DFT results

- Li8BaPt4 (I4/mmm): r2SCAN density ρ 7.42 g/cc, formation energy with respect to competing phases 6 meV/atom, cohesion energy 3.40 eV atom⁻¹, DOS at the Fermi level 0.30 per eV per atom
- Ni3GeSi5 (P3m1): r2SCAN shear modulus G 56 GPa, elastic modulus 150 GPa